Calculated properties

[r²SCAN] AlNb8 in No. 69, V_Nb^× (next to 1 Al and 13 Nb), 36-atom simulation cell, Al-rich chemical potentials: formation enthalpy = 2.87 eV
[PBEsol+D3(BJ)] CuTe2Zn in No. 156, (11-20)-oriented surface, t_film = 8.3 Å (remark: doubtful: it includes the strain energy of another functional's geometry): γ_surf = 0.67 J m⁻²